First-principles data

[r2SCAN meta-GGA] cubic calcium fluoride, Y substitutional on Ca adjacent to the F self-interstitial: (0/+) level relative to the valence band maximum = 0.40 eV
[r2SCAN meta-GGA] (100) Bi12 O20 Sn1 surface in I23, 2 O termination above 2 O and 4 Bi, from the bulk band edges: electron affinity χ = 1.97 eV
[r2SCAN meta-GGA] Cu1 Pd1 Si2 Zr1 in I-4m2, Ta in dilute solid solution (remark: it replaces Zr): dissolution enthalpy under solute-saturated conditions = 1.10 eV, change in volume on solute incorporation = -4.8 Å³ per solute atom
[DD-RSH-CAM] CdI2-type hafnium disulphide, W substitutional on Hf: emission linewidth at room temperature for hole capture by the -1 charge state = 0.37 eV
[r2SCAN with HSE06 band edges] As1 Cu1 Ga2 S2 in I-4m2, O substitutional on As, in the growth that favours it most: E_form at the VBM (q = -1) = 2.04 eV
[r2SCAN meta-GGA] IGZO in P2/m, Al substitutional on Ga adjacent to an In-site vacancy, an ordered alloy (remark: the host may rearrange around Al_Ga–v_In(0); Al_Ga–v_In can rearrange into a lower defect; the host may rearrange around v_In(0)): complex binding energy (> 0 is attractive) for (Al_Ga-V_In)⁰ from Al_Ga⁰ + V_In⁰ = 0.04 eV
[r2SCAN meta-GGA] alpha-SnO in P4/nmm, K on Sn's site next to N on O's site: lowest obtained energy ΔE_min at 4.24 Å defect spacing and charge -2, measured from the closest-pair configuration = -0.67 eV, lowest obtained energy ΔE_min at 4.41 Å defect spacing and charge -2, measured from the closest-pair configuration = -0.48 eV
[r2SCAN meta-GGA] GdRhSi in Pnma, (100) surface, ending in half a plane of Gd over half a plane of Gd and Rh: workfunction = 2.39 eV
[r2SCAN meta-GGA] eta-manganese(II) nitride, neutral N-site vacancy, N-rich: unrelaxed defect formation energy = 1.75 eV, change in net magnetisation = 0.2 μB
[r2SCAN with HSE06 band edges] Zn2GaPN4 in I-4, Ga vacancy, in equilibrium with the phases into which the crystal would decompose: E_form at the VBM (q = +3) = 4.82 eV, E_form at the VBM (q = +2) = 5.81 eV, E_form at the VBM (q = 0) = 6.66 eV, E_form at the VBM (q = -1) = 8.16 eV, E_form at the VBM (q = -2) = 10.03 eV, E_form at the VBM (q = -3) = 12.28 eV
[r2SCAN+rVV10 with HSE06 band edges] AgCd2InSe4 in I-42m, V on In's site: no. of unpaired electrons for defect charge +1 = 1, no. of unpaired electrons for defect charge 0 = 2
[r2SCAN+rVV10 with HSE06 band edges] tetradymite-type Bi2Te2Se, Te-on-Bi antisite, in the growth that favours it most: midgap formation energy = 0.45 eV
[r2SCAN meta-GGA] Y0.25Sc0.75Ni4As2 in P42/mnm, random alloy: mixing enthalpy = 0.6 meV/atom, regular-solution coefficient of the mixing energy = 0.021 eV per shared site, calculated density = 7.84 g/cc, (V − V_Vegard)/V_Vegard = 0.0 %
[r2SCAN with HSE06 band edges] O6 Sc2 W1 in P42/mnm, C substitutional on O, site 8j at 0.31 0.31 0.35, in the growth that favours it most (remark: further charges may be stable): E_form at the VBM (q = -2) = 10.11 eV
[HSE06 hybrid DFT] baddeleyite-type hafnia, Sc substitutional on Hf adjacent to a Sc substitutional on Hf (remark: the host may rearrange around Sc_Hf–Sc_Hf(+1)): (0/+) level relative to the valence band maximum = 0.46 eV, (0/+) level's depth below the conduction band minimum = 5.22 eV
[r2SCAN meta-GGA] (10-1) Ba1 In1 Nd1 O4 surface in P21/c, O termination above O and BaInO, from the bulk band edges (remark: 4f levels left out): valence band maximum below the vacuum level = 5.52 eV
[r2SCAN+rVV10 with HSE06 band edges] bismuth telluride iodide in P21/m, Sn substitutional on Bi, in equilibrium with the phases into which the crystal would decompose: midgap formation energy = 0.53 eV
[r2SCAN+rVV10 with HSE06 band edges] ordered AgIn0.5Ga0.5Te2 in I-4, vanadium substitutional on Ga, in the growth that favours it most (remark: further charges may be stable): midgap formation energy = 0.78 eV
[r2SCAN+rVV10] I7 Nb3 Te1 in P63mc: enthalpy of formation = -0.68 eV atom⁻¹
[r2SCAN with HSE06 band edges] SrTiO3 in Imma, Ti on Sr's site, in the growth that favours it most (remark: further charges may be stable; By its imaginary polar vibration the perfect crystal would distort at 0 K, and these numbers are for the undistorted form): E_form at the VBM (q = +2) = -4.37 eV, E_form at the VBM (q = +1) = -1.78 eV
[r2SCAN meta-GGA] BiOSe in I4/mmm, (112) surface, ending in Bi over Se: average surface stress (fxx + fyy)/2 (positive in tension) = -0.9 N/m
[r2SCAN with HSE06 band edges] Cu1 S1 Sc1 Se2 Sr1 in Cmcm, F substitutional on S, in the growth that favours it most (remark: further charges may be stable): E_form at the VBM (q = +1) = 0.70 eV, E_form at the VBM (q = -1) = 3.81 eV
[r2SCAN meta-GGA] (110) Fe4 P12 Tb1 surface in Im-3, P termination above 2 P: workfunction = 4.83 eV
[r2SCAN meta-GGA] (101) Ge2 Ho1 Rh2 surface in I4/mmm, half a layer of Ho termination above Rh: outward relaxation of surface Ho atoms relative to the slab center = -0.36 Å
[r2SCAN+rVV10] (101) Ag2 P2 S11 Ti2 surface in Pnma, 2 S termination above AgS: outward relaxation of surface S atoms relative to the slab center = 0.02 Å
[r2SCAN meta-GGA] (112) Ga1 Pt2 Sb1 Ti2 surface in I-42d, GaSb termination above 2 Pt: workfunction = 4.85 eV
[HSE06 hybrid DFT] At3 La1 in Cmcm: theoretical Eg (1L) = 2.58 eV
[r2SCAN meta-GGA] Mg2NF in I41/amd: enthalpy of formation = -2.02 eV atom⁻¹
[r2SCAN meta-GGA] (110) cubic yttrium oxyfluoride surface in F-43m, half a layer of YOF termination above YOF: outward relaxation of surface Y atoms relative to the slab center = -0.23 Å, outward relaxation of surface O atoms relative to the slab center = -0.19 Å, outward relaxation of surface F atoms relative to the slab center = 0.12 Å
[r2SCAN+rVV10] (0001) As1 Si1 Te3 surface in R-3, 3 Te termination above Si: cleavage energy = 19.4 meV Å⁻², average surface stress (fxx + fyy)/2 (positive in tension) = 0.1 N/m
[r2SCAN meta-GGA] (0001) Se1 Sn3 Zr5 surface in P63/mcm, Zr2Se termination above Zr3Sn3 and, on the other side, Zr3Sn3 termination above Zr2Se: average surface energy = 1.46 J/m², average tensile surface stress (τ11 + τ22)/2 = 1.2 N/m
[r2SCAN+rVV10] (310) S2 Sb1 surface in C2/m, S termination above Sb: average surface stress (fxx + fyy)/2 (positive in tension) = -0.5 N/m